A (110)-oriented surface of HgZn$_{2}$S$_{3}$ in P2$_{1}$, monoclinic (11.4 Å thick film) was studied in r²SCAN+D3(BJ), where its electron affinity equals 4.18 eV.
Within HSE06+D3(BJ), a sheet of GaSF in P3m1 (2 layers) (remark: doubtful) is found to have an electron affinity of 2.99 eV.
A (001)-oriented surface of Gd2S3-type yttrium oxide (19.2 Å thick film) was studied in HSE06 hybrid DFT, where its electron affinity equals 1.25 eV. Experimentally, Y2O3 (Ia-3) has an electron affinity of 1.84 eV.
The (10-10) surface of LiCl in P63/mmc (12.3 Å film) was studied in r2SCAN meta-GGA, where its electron affinity equals 1.40 eV.
Within HSE06 hybrid DFT, a (11-20)-oriented surface of ordered In$_{0.2}$Ga$_{0.8}$P in R3m, rhombohedral (3.9 Å thick film) is found to have an electron affinity of 3.45 eV.
A (110)-oriented surface of ordered Cs$_{0.8}$K$_{0.2}$Au in P4/mmm, tetragonal (8.8 Å thick film) was studied in WC, where its electron affinity equals 2.58 eV.
Within HSE06 hybrid DFT, a (010)-oriented surface of Cs$_{2}$Tl$_{3}$Cl$_{5}$ in C2/m, monoclinic (6.8 Å thick film) is found to have an electron affinity of 1.49 eV.
A (11-20)-oriented surface of scandium(III) telluride in R-3, rhombohedral (7.0 Å thick film) was studied in DFT (PBEsol), where its electron affinity equals 4.64 eV.
Within MS1, an atomically thin sheet of ScSb$_{5}$Se$_{3}$Te$_{6}$ in Cm, monoclinic (layer number N = 1) (remark: doubtful) is found to have an electron affinity of 4.32 eV.
Within LDA+U, a (001)-oriented surface of K$_{2}$PuCl$_{6}$ in C2/m, monoclinic (12.0 Å thick film) (remark: doubtful: the cells may differ in a second way, such as a distortion that only some of them made, so their differences needn't come from the stated change) is found to have an electron affinity of 5.47 eV.
Within r2SCAN meta-GGA, a Cl$_{S}$ center in a sheet of strontium dithionate (25% Cl-doped) (remark: doubtful) is found to have an electron affinity of 5.21 eV.
A (10-11)-oriented surface of ilmenite-type zinc metastannate (4.4 Å thick film) was studied in r2SCAN meta-GGA, where its electron affinity equals 4.95 eV.
Within r2SCAN meta-GGA, a (100)-oriented surface of IrBiS in Pca2$_{1}$, orthorhombic (6.1 Å thick film) is found to have an electron affinity of 4.30 eV.
A (100)-oriented surface of ordered Hg$_{0.5}$Zn$_{0.5}$Se in Pna2$_{1}$, orthorhombic (14.3 Å thick film) was studied in DFT (PBEsol), where its electron affinity equals 4.77 eV.
Within rVV10, an atomically thin sheet of HMnCl$_{3}$ in P-1, triclinic (2-layer slab) (remark: not the ground state) is found to have an electron affinity of 4.50 eV.
Within HSE06 hybrid DFT, a neutral V$_{Br}$ center in a sheet of YHBrI (supercell size: 36 atoms) (remark: doubtful) is found to have an electron affinity of 3.04 eV.
Within sX-LDA, the (010) surface of Sr3As2 in Immm (6.0 Å film) is found to have an electron affinity of 2.56 eV.
A (010)-oriented surface of LaAuS$_{2}$ in C2/m, monoclinic (11.5 Å thick film) was studied in r²SCAN+D3(BJ), where its electron affinity equals 3.49 eV.
Within WC, the (100) surface of BeCdSe2 in Pmn21 (7.8 Å film) is found to have an electron affinity of 3.75 eV.
A (100)-oriented surface of Ag$_{2}$SiSe$_{3}$ in Cmc2$_{1}$, orthorhombic (12.0 Å thick film) was studied in revTPSS, where its electron affinity equals 4.07 eV.
A (010)-oriented surface of CsHgBrI$_{2}$ in P2$_{1}$/m, monoclinic (6.7 Å thick film) was studied in HSE06 hybrid DFT, where its electron affinity equals 3.21 eV.
Within DFT (PBEsol), a (100)-oriented surface of BaSr$_{2}$O$_{3}$ in Immm, orthorhombic (5.5 Å thick film) is found to have an electron affinity of 1.69 eV.
A (010)-oriented surface of orthorhombic beryllium silicon nitride (8.6 Å thick film) was studied in HSE12s, where its electron affinity equals 2.38 eV.
Within DFT (PBEsol), a (010)-oriented slab of BiSb$_{3}$Te$_{6}$ (approximately 8 Å thick, indexed in the ordered unit cell, with S on the outermost Te sites) is found to have an electron affinity of 4.38 eV.